DFT results

| Compound | Symmetry | Method | Result |
|---|---|---|---|
| CuIn$_{2}$AsSe$_{2}$ | I$\bar{4}$m2 | r²SCAN+rVV10 | 400–700 nm absorption cross section per volume of a sphere in water in the small-particle limit 7.5 μm²/μm³; 700–1350 nm absorption cross section per volume of a sphere in water in the small-particle limit 3.0 μm²/μm³ |
| ZrRhAu2 | I-4m2 | r2SCAN | total DOS at the Fermi energy calculated with SOC 0.33 per eV per atom |
| Ag<sub>2</sub>GaSn | P4/mmm | r2SCAN | density of states at the Fermi level 0.30 per eV per atom |
| CrFe<sub>2</sub>Pd<sub>8</sub> | C2/m | r2SCAN | avg. Bader vol. (Cr) 10.9 Å3; avg. Bader vol. (Fe) 10.6 Å3; avg. Bader vol. (Pd) 16.0 Å3 |
| Br<sub>4</sub>Fr<sub>2</sub>O<sub>2</sub>Pu | P2<sub>1</sub>/c | r²SCAN+U | electric field gradient V<sub>zz</sub> at Fr 3.80 ×10²¹ V/m²; Fr quadrupolar asymmetry parameter η<sub>Q</sub> 0.95; electric field gradient V<sub>zz</sub> at O 2.84 ×10²¹ V/m²; O quadrupolar asymmetry parameter η<sub>Q</sub> 0.15; absolute value of the nuclear quadrupole coupling constant of oxygen 1.76 MHz; max. NQR freq. (O) 0.525 MHz |
| FeCo3Al2 | P4/mmm | r2SCAN | bulk modulus B 189 GPa |
| BiIMgSr | R-3m | r²SCAN+rVV10 shifted to the HSE06 gap | refractive index perpendicular to the c axis at 589 nm 3.26; refractive index along the c axis at 589 nm 2.90 |
| FeNbO<sub>6</sub>Rh | P4<sub>2</sub>nm | r²SCAN+U shifted to the HSE06 gap | calculated onset energy in excess of the band gap E<sub>g</sub> 0.20 eV; threshold energy for direct absorption of 10 per micrometer 1.59 eV; direct absorption coefficient at 589 nm 29 per μm; ideal PCE at 0.5 μm absorber thickness (direct transitions only) 26.3 % |